DFT results

Cu2 S4 Zn1 Zr1 [I4̄2m]
functional: r2SCAN+SOC
r2SCAN band gap with spin-orbit coupling: 1.23 eV

CdH10C8O12 [P-1]
functional: r2SCAN+SOC
r2SCAN band gap with spin-orbit coupling: 3.05 eV

Na1 O8 W2 Y1 [I4̄]
functional: r2SCAN+SOC
r2SCAN band gap with spin-orbit coupling: 4.28 eV

O3 Sr1 Ti1 [P6₃/mmc]
functional: r2SCAN+SOC
r2SCAN band gap with spin-orbit coupling: 2.24 eV
lab value: O3 Sr1 Ti1 (Pm-3m): band gap 3.2 eV (298 K)

Ba4 F6 O1 [P6₃mc]
functional: r2SCAN+SOC
r2SCAN band gap with spin-orbit coupling: 4.25 eV

La2 O10 Rb1 Ta1 Ti2 [P4mm]
functional: r2SCAN+SOC
r2SCAN band gap with spin-orbit coupling: 2.63 eV

C₁₀H₁₈OS₄ [P2₁]
functional: r2SCAN+SOC
r2SCAN band gap with spin-orbit coupling: 3.20 eV

As2 Mg1 Te4 [R3̄m]
functional: r2SCAN+SOC
r2SCAN band gap with spin-orbit coupling: 0.71 eV

Ba1 Ge1 Li2 S3 Te1 [Cm]
functional: r2SCAN+SOC
r2SCAN band gap with spin-orbit coupling: 1.80 eV

Na₄Cd₃(CO₃)₄(OH)₂ [P2₁/c]
functional: r2SCAN+SOC
r2SCAN band gap with spin-orbit coupling: 3.56 eV

Al4 O8 Ra1 Sr1 [Imm2]
functional: r2SCAN+SOC
r2SCAN band gap with spin-orbit coupling: 5.00 eV

Cl6 Mg2 Pb1 [P3̄1m]
functional: r2SCAN+SOC
r2SCAN band gap with spin-orbit coupling: 3.68 eV

C12H15N3S2 [Cc]
functional: r2SCAN+SOC
r2SCAN band gap with spin-orbit coupling: 3.15 eV

F6 Hf1 Sn1 [P2/c]
functional: r2SCAN+SOC
r2SCAN band gap with spin-orbit coupling: 4.40 eV

Br1 F8 H2 Rb1 [C2/m]
functional: r2SCAN+SOC
r2SCAN band gap with spin-orbit coupling: 3.99 eV

Ca10 F2 O24 P3 V3 [P6̄]
functional: r2SCAN+SOC
r2SCAN band gap with spin-orbit coupling: 4.21 eV

Ag1 Cl5 Pb2 [C2/c]
functional: r2SCAN+SOC
r2SCAN band gap with spin-orbit coupling: 2.04 eV

AgInZrS4 [Imma]
functional: r2SCAN+SOC
r2SCAN band gap with spin-orbit coupling: 0.90 eV

H1 N2 P1 [P2/c]
functional: r2SCAN+SOC
r2SCAN band gap with spin-orbit coupling: 5.50 eV

K1 Li1 S1 [P6₃/mmc]
functional: r2SCAN+SOC
r2SCAN band gap with spin-orbit coupling: 3.34 eV

F8 K1 Pa1 Tl2 [I4̄m2]
functional: r2SCAN+SOC
r2SCAN band gap with spin-orbit coupling: 3.26 eV

Au1 Sc1 Sn1 Te3 [P2₁/m]
functional: r2SCAN+SOC
r2SCAN band gap with spin-orbit coupling: 0.29 eV

Rb2Y2TiSe6 [C2/m]
functional: r2SCAN+SOC
r2SCAN band gap with spin-orbit coupling: 0.96 eV

Bi1 F1 O4 S1 [C2/m]
functional: r2SCAN+SOC
r2SCAN band gap with spin-orbit coupling: 3.84 eV